{"formula": "Nb2Cr2C3(31-1) slab", "sg": "C2/m", "xc": "r2SCAN", "workfunction [eV]": 4.10}
{"formula": "Y3AuO(001) slab", "sg": "Pnma", "xc": "r2SCAN+rVV10", "workfunction [eV]": 2.78}
{"formula": "ScInTe2(10-14) slab", "sg": "R-3m", "xc": "r2SCAN+rVV10", "workfunction [eV]": 3.57}
{"formula": "SrGaP(101) slab", "sg": "Pnma", "xc": "r2SCAN", "workfunction [eV]": 2.58}
{"formula": "MnFe4Ga", "sg": "P-1", "case": "(1-22) surface", "xc": "r2SCAN", "workfunction [eV]": 4.62}
{"formula": "Sc2Co3Si5(010) slab", "sg": "C2/c", "xc": "r2SCAN", "workfunction [eV]": 4.14}
{"formula": "ScBr", "sg": "R-3m", "case": "(0001) surface", "xc": "r2SCAN+D4", "workfunction [eV]": 4.01}
{"formula": "Na5Ca2", "sg": "R-3m", "case": "(10-14) surface", "xc": "PBEsol", "workfunction [eV]": 2.83}
{"formula": "Sc2RuSi2(20-1) slab", "sg": "C2/m", "xc": "r2SCAN", "workfunction [eV]": 3.24}
{"formula": "NiRu3", "sg": "P63/mmc", "case": "(20-21) surface, no spin", "xc": "r2SCAN", "workfunction [eV]": 4.98}
{"formula": "Nb8Fe", "sg": "Fmmm", "case": "(133) surface, no spin", "xc": "r2SCAN", "workfunction [eV]": 4.48}
{"formula": "Ag2CrCl6(10-1) slab", "sg": "P-1", "xc": "r2SCAN+rVV10", "workfunction [eV]": 6.69}